First-principles data

[BLYP] Hf5C4N [Immm]: density of states within about 0.2 eV of the Fermi energy = 0.148 states/eV per atom
[r²SCAN+rVV10] Ag7Cu [C2/m]: average volume per atom = 16.3 Å³ per atom
[DFT (r2SCAN)] Cs2Na2HfTe4 [C222]: calculated band gap = 2.43 eV
[DFT (LDA)] RhSeBr [P3m1]: E_form = -0.59 eV per atom
[DFT (r2SCAN)] CdAg4As2 [R-3m]: E_form = 0.08 eV per atom
[DFT (r2SCAN)] Cd2Pb8Se3STe6 [Pm] (remark: doubtful: the cells may differ in a second way, such as a distortion that only some of them made, so their differences needn't come from the stated change): calculated band gap = 0.87 eV
[MACE-MPA-0 (machine-learned potential)] HfGe2Si3N8 [Pm]: bulk elastic modulus = 172 GPa
[PBEsol+DMFT] Nb3VAs4Te4 [C2]: maximum long-time d-shell magnetic moment in the paramagnetic phase = 1.902 Bohr magnetons, largest instantaneous d-shell moment m_inst = 2.500 Bohr magnetons
[r²SCAN+D3(BJ)] MgZn8 [I4/mmm]: average volume per atom = 14.5 Å³ per atom
[DFT (r2SCAN)] SrPtO3 [Cmcm]: conduction-band effective mass = 1.30 m_e
[PBEsol+SOC] pyrite-type MgSe2: calculated band gap = 1.59 eV
[DFT (PBEsol)] SrPb2Se3 [Immm]: calculated direct band gap = 1.307 eV
[hybrid DFT (HSE06)] Mg2RuH6 [Fm-3m], -2% uniaxial deformation along [111]: calculated band gap = 4.57 eV
[r²SCAN+rVV10] Co2NiIr2Al5 [P1], Cm-ordered: magnetic moment per atom = 0.18 μB/atom
[DFT (PBEsol)] NbAl3CN3 [P3m1]: average volume per atom = 9.4 Å³ per atom
[DFT (r2SCAN)] Ga2Al6N6AsP [Cm]: cell length a = 10.69 Å, b = 6.614 Å, lattice parameter c = 7.881 Å, calculated density = 3.946 g/cc, mean nearest-neighbour distance = 1.958 Å, cell angle beta (conventional cell) = 132.1 deg
[AM05] Hf4Rh4Sb3As [P-43m]: calculated band gap = 1.12 eV
[SevenNet-0 (machine-learned potential)] V4Pt3Co [P4/mmm]: c11 = 246.9 GPa, c12 = 282.7 GPa, c13 = 197.9 GPa, c33 = 417.0 GPa, c44 = 61.73 GPa
[DFT (LDA)] Mg2Mn2S3Te [Cm], spiral magnetic structure, 120° turn angle: maximum atom-resolved spin moment = 4.261 Bohr magnetons, E − E(FM start) = -272.2 meV per Mn atom
[DFT (PBEsol)] TiWRu3Al3 [Pmm2]: density of states within about 0.2 eV of the Fermi energy = 0.759 states/eV per atom
[PET-MAD-S 1.6 (machine-learned potential)] Co2AgCuAl6 [P3m1], 12 GPa: average volume per atom = 13.5 Å³ per atom
[DFT (PBEsol)] Mn5Ga [Cmmm], +0.5% equibiaxial strain in (001): density of states within about 0.2 eV of the Fermi energy = 0.988 states/eV per atom, degree of spin polarisation around EF = 37.05 %, maximum atom-resolved spin moment = 2.661 Bohr magnetons, ΔE vs. the undeformed cell = 0.647 meV per atom, mean biaxial stress (tension positive) = 1.834 GPa
[DFT (PBEsol)] MAX-phase Ta2GaC, -2% equibiaxial strain in (0001): average volume per atom = 13.7 Å³ per atom
[hybrid DFT (HSE06)] Cs2AgIrCl6 [Fm-3m]: conduction-band effective mass = 0.39 m_e
[HSE06+BSE] InSbP2O8 [C2/m]: Eb^exc of the direct-exciton ground state = 0.792 eV, reflectance at 589 nm = 10.13 %, 589 nm refractive index = 1.934
[hybrid DFT (HSE06)] La3Cu3Sb4 [I-43d], +0.75% equibiaxial strain in (110): calculated direct band gap = 0.540 eV, median energy of optical excitations = 2.605 eV
[optB88-vdW] Au3CoIn2 [P3m1]: magnetic moment per atom = 0.22 μB/atom
[DFT (PBEsol)] VWCN [P3m1], +0.8% uniaxial strain along [1-100]: density of states within about 0.2 eV of the Fermi energy = 0.549 states/eV per atom, ΔE vs. the undeformed cell = 0.787 meV per atom, σ (uniaxial, tension positive) = 3.232 GPa
[DFT (PBEsol)] Rb2PuCl6 [P-3m1]: minimum optical phonon frequency ω_min at the Γ point (imaginary modes negative) = -26.60 cm^-1
[DFT (r2SCAN)] InAlO3 [R3c], -1% equibiaxial strain in (0001): average volume per atom = 10.0 Å³ per atom
[SevenNet-0 (machine-learned potential)] VZn3 [P63/mmc]: bulk elastic modulus = 95 GPa
[hybrid DFT (HSE06)] LaTiO3 [Imma]: calculated band gap = 0.00 eV; vs lab value: LaTiO3 (orthorhombic perovskite, Pnma): band gap = 0.2 eV (Mott gap)